Calculated properties

## monoclinic scandium tantalate [P2_1/c]
RPA@r²SCAN results
formation energy: -3.4 eV/atom

## orthorhombic Al3B2As5 [Imm2], biaxially strained by +3% in the (100) plane, cell otherwise fixed
PBEsol results
remark: without LO-TO splitting
highest Γ-point phonon frequency: 559 cm^-1

## tetragonal PdCuSbO [P4/nmm], at the lattice parameters of PdCuAsO
HSE06 results
remark: without LO-TO splitting
highest Γ-point phonon frequency: 545 cm^-1

## orthorhombic ordered Si0.5Ge0.5 [Pnnm]
PET-OMAD-S (machine-learned potential) results
Hill shear modulus: 47.07 GPa
VRH Young's modulus: 117.1 GPa
ν (Hill average): 0.244
hardness (Vickers, empirical estimate): 7.108 GPa
isotropic aggregate VP: 5.934 km/s
isotropic aggregate VS: 3.455 km/s

## monoclinic hafnium oxide [P2_1/c], under +1.5% shear between [100] and [010]
PET-OMat-S (machine-learned potential) results
elastic strain energy: 1.054 meV/atom
shear stress: 1.938 GPa

## Zr3ON [R-3]
r2SCAN results
e-ph resistivity at 300 K (I ∥ ab): 106.5 uOhm cm
phonon-limited resistivity along the c axis at 300 K: 56.40 uOhm cm
total EPC strength λ: 0.673
mean free path le of conduction electrons at 300 K: 2.437 nm

## tetragonal V2Co3Al [P4/mmm]
HISS results
calculated energy band gap: 0.0 eV

## TaIrSi [F-43m], -0.75% biaxial strain in the (001) plane
BLYP results
elastic strain energy: 1.573 meV/atom
average in-plane stress (tensile positive): -1.872 GPa

## V6CoSe2 [P-62m]
r2SCAN results
average volume per atom: 13 Å³/atom

## LuSc3Zn2In2 [I4mm]
PET-OMAD-S (machine-learned potential) results
average volume per atom: 20 Å³/atom

## rhombohedral HfSi5C6 [R3], under biaxial strain of +1.5% in the (0001) plane
GFN1-xTB (tight binding) results
elastic strain energy: 6.320 meV/atom
average in-plane stress (tensile positive): 5.498 GPa

## Ba2CdSeO6 [Fm-3m]
HSE06 results
calculated energy band gap: 1.8 eV

## TiNiSi [P-62m]
MACE-MPA-0 (machine-learned potential) results
Hill shear modulus: 77.95 GPa
VRH Young's modulus: 202.1 GPa
elastic modulus C11: 241.6 GPa
elastic modulus C12: 101.3 GPa
elastic modulus C13: 144.4 GPa
elastic modulus C33: 230.6 GPa

## trigonal In4Al2N5Sb [P3m1]
r²SCAN+SOC results
formation energy: -0.2 eV/atom

## tetragonal MgCuCd2Se4 [I-42m]
AM05 results
mean density of states in a window of roughly ±0.4 eV centred on EF: 0.603 states/eV per atom

## monoclinic AgHgAlTe3 [Cm]
r²SCAN+rVV10 results
calculated energy band gap: 0.5 eV

## HfPdAgIn [F-43m]
PBEsol results
average volume per atom: 18 Å³/atom

## beta-silver aluminate, under biaxial strain of -2.4% in the (001) plane
r2SCAN results
lowest optical phonon frequency at Γ (imaginary shown as negative): 53.53 cm^-1
mean electronic dielectric constant ε∞: 3.917
orientationally averaged refractive index in the long-wavelength limit: 1.979

## trigonal Hf3C2N [P-3m1]
rev-vdW-DF2 results
calculated energy band gap: 0.0 eV

## monoclinic Zr8AgAuIn2 [C2/m], under biaxial strain of +1% in the (001) plane
HISS+SOC results
mean density of states in a window of roughly ±0.4 eV centred on EF: 0.721 states/eV per atom
average in-plane stress (tensile positive): -0.159 GPa

## tetragonal Ti2Nb4NiRu5 [I4/mmm]
PET-OMat-S (machine-learned potential) results
remark: doubtful: the cell and its end members may not have kept one structure
mixing energy relative to TiNb2Ru3 and TiNb2Ni3 in the P4/mmm structure: -9.713 meV/atom

## tetragonal Sr2Na2NiO2Se2 [I4/mmm]
PBEsol results
θD from the mean sound velocity: 335.6 K

## trigonal Sc2GaN3 [P-3m1], under biaxial strain of +0.5% in the (0001) plane
r2SCAN results
elastic strain energy: 0.778 meV/atom
average in-plane stress (tensile positive): 2.557 GPa

## orthorhombic Ta2NbGe6 [C222]
PBEsol results
mean density of states in a window of roughly ±0.2 eV centred on EF: 0.401 states/eV per atom
Hill shear modulus: 117.9 GPa
VRH Young's modulus: 285.2 GPa
ν (Hill average): 0.209
isotropic aggregate VP: 5.559 km/s
isotropic aggregate VS: 3.371 km/s

## Y2ZrN3 [P-3m1]
PBEsol results
lowest optical phonon frequency at Γ (imaginary shown as negative): 134.2 cm^-1
e-ph resistivity at 300 K (I ∥ ab): 15.81 uOhm cm
phonon-limited resistivity along the c axis at 300 K: 24.65 uOhm cm
total EPC strength λ: 0.380
mean free path le of conduction electrons at 300 K: 9.848 nm

## rhombohedral RbRhS2 [R-3m]
HSE06 results
calculated energy band gap: 2.2 eV

## monoclinic ZrMoS4 [Pm], biaxially strained by +3% in the (001) plane, cell otherwise fixed
TASK results
mean density of states in a window of roughly ±0.2 eV centred on EF: 0.526 states/eV per atom

## K4Na2Li2Te3Se [Fmm2]
HSE06 results
calculated energy band gap: 3.0 eV

## monoclinic tungsten trioxide [P2_1/c], under +1.2% shear between [001] and [010]
M06-SX results
calculated energy band gap: 3.7 eV
experiment: unstrained WO3 (phase not stated): band gap 2.7 eV (indirect, approximate)

## monoclinic Cd3HgZn2TeSe5 [Cm]
PBEsol+D3(BJ) results
remark: doubtful: it includes the strain energy of another functional's geometry
formation energy: -0.4 eV/atom

## C11b Cr2Al [I4/mmm]
r2SCAN results
lowest optical phonon frequency at Γ (imaginary shown as negative): 228.2 cm^-1

## monoclinic MgZn5Se6 [Cm]
HSE06 results
calculated energy band gap: 2.5 eV